Calculated properties

When BaAu [Pm-3m, no. 221] is calculated with r²SCAN, the interband ε_2 averaged over 800–2500 nm is 3.7. We ran r²SCAN on Y2Pd4Ga3 [Cmce] and found that its interband ε_2 averaged over 800–2500 nm is 40. We ran r²SCAN on Co2Pd2AsP [P4mm, no. 99] and found that its interband ε_2 averaged over 800–2500 nm is 34. We ran r²SCAN on BaZn2In9 [P6/mmm, no. 191] and found that its interband ε_2 averaged over 800–2500 nm is 71.